crystal, case, method, Au-L bond length (L bound through N) [angstrom], intrinsic atomic orbital charge on the central Au [e], net Bader charge on the Au center [e], separation of the two central atoms [angstrom]
gaseous [Au(Me-amd)]2, "Me-amd: N,N'-dimethylacetamidinato", PBE0-D3(BJ), 2.029, 0.37, 0.33, 2.678